formula & system & theory & result \\
\hline
La-doped layered hexagonal ZnO with charge-compensating cation vacancies (La on 12.5%, vacancies on 6.25% of cation sites), layers held flat & fully relaxed Zn$_{39}$La$_6$O$_{48}$ supercell, one special quasi-random structure & r2SCAN+rVV10 & Q$_{Bader}$(Zn), mean 1.29 e; Q$_{Bader}$(La), mean 2.08 e; Q$_{Bader}$(O), mean -1.31 e \\
zinc blende ZnO co-doped with 8.33% Na and 8.33% In on the cation sites & fully relaxed Zn$_{40}$Na$_4$In$_4$O$_{48}$ supercell, one special quasi-random structure & r2SCAN+rVV10 & Q$_{Bader}$(Zn), mean 1.28 e; Q$_{Bader}$(In), mean 1.81 e; Q$_{Bader}$(Na), mean 0.85 e; Q$_{Bader}$(O), mean -1.28 e \\
cubic rocksalt (B1) ZnS with 41.7% calcium substitution on the cation sublattice & fully relaxed Zn$_{28}$Ca$_{20}$S$_{48}$ supercell, one special quasi-random structure & r2SCAN+rVV10 & Q$_{Bader}$(Zn), mean 1.00 e; Q$_{Bader}$(Ca), mean 1.50 e; Q$_{Bader}$(S), mean -1.21 e \\
zinc blende ZnS & under no external stress & r2SCAN+rVV10 & Q$_{Bader}$(Zn), mean 0.97 e; Q$_{Bader}$(S), mean -0.97 e \\
sphalerite-type ZnO with Ga occupying 12.5% of the cation sublattice and compensating vacancies occupying 6.25% of it & fully relaxed Zn$_{39}$Ga$_6$O$_{48}$ supercell, one special quasi-random structure & r2SCAN+rVV10 & Q$_{Bader}$(Zn), mean 1.29 e; Q$_{Bader}$(Ga), mean 1.91 e; Q$_{Bader}$(O), mean -1.28 e \\
B1-phase ZnO with Na occupying 8.33% and Y occupying 8.33% of cation sites & fully relaxed Zn$_{40}$Na$_4$Y$_4$O$_{48}$ supercell, one special quasi-random structure & r2SCAN+rVV10 & Q$_{Bader}$(Zn), mean 1.32 e; Q$_{Bader}$(Y), mean 2.16 e; Q$_{Bader}$(Na), mean 0.85 e; Q$_{Bader}$(O), mean -1.35 e \\
zinc blende ZnS with Mg on 16.7% of the cation sites & stress-free, one quasi-random Zn40Mg8S48 cell & r2SCAN+rVV10 & Q$_{Bader}$(Zn), mean 0.97 e; Q$_{Bader}$(Mg), mean 1.67 e; Q$_{Bader}$(S), mean -1.08 e \\
polar orthorhombic (Pca21) Hf0.5Zr0.5O2 with Zn on 3.12% of the cation sites and compensating vacancies on 1.56% of the O sites & clamped to the polar phase's (001) plane at +2% biaxial strain, in its own lowest orientation, one quasi-random Zr16Hf15ZnO63 cell & r2SCAN+rVV10 & Q$_{Bader}$(Zn), mean 1.36 e; Q$_{Bader}$(Hf), mean 2.73 e; Q$_{Bader}$(Zr), mean 2.69 e; Q$_{Bader}$(O), mean -1.35 e \\